First-principles data

crystal & space group & system & functional & remark & result \\
\hline
LiF(100) & - & ligand transfer F* + SOCl2 → Cl* + SOFCl, which hands Cl to a top Li atom (originally bonded to 5 F), 1.18 nm² cell & rev-vdW-DF2//r2SCAN+rVV10 & r2SCAN+rVV10 missed its lab check on barriers; a lower path may exist & intrinsic activation energy (relative to the adsorbed reactant) 1.13 eV; E_TS − E_separated reactants 0.81 eV; activation energy of the reverse reaction, measured from the adsorbed products 0.77 eV; overall barrier including desorption (largest rise from any state to a later one) 1.13 eV \\
monoclinic ZrO2 & #14 & C at an interstitial site, net magnetization 1 μB (q = +1), 0 μB (q = 0) & HISS + one-dimensional multiphonon theory with HSE06 coupling & one charge is never the lowest (negative U); near or past the s-wave limit, so it only shows fast capture; such values missed their lab check badly, and real capture can be far faster & electron capture cross section by direct multiphonon emission at 300 K for the defect in charge state +1 1.4e-14 cm² \\
ordered Mg0.125Zn0.875Se & #216 & O substitutional on Se, ordered alloy, 16e site, 3 Zn + 1 Mg neighbours at a mean 2.47 Å & r2SCAN with HSE06 band edges & - & only thermodynamically stable charge state 0.00 e \\
ordered Hf0.5Zr0.5O2 & #7 & vacancy on the O sublattice next to a W substitutional on Hf, polar orthorhombic phase, Hf and Zr in alternate (001) planes, charge +1, spin 1/2, on the O site with 2 Hf and 2 Zr at a mean 2.19 Å, about C1 symmetry, nucleus: Zr with 6 O at 2.03 to 2.34 Å, 3.35 Å from the atom with the most spin & HSE06 & not checked against measurements; the sign means little, as η is near 1 & quadrupole interaction constant eQV_zz/h for zirconium-91 -28.7 MHz; asymmetry of the EFG tensor 1 \\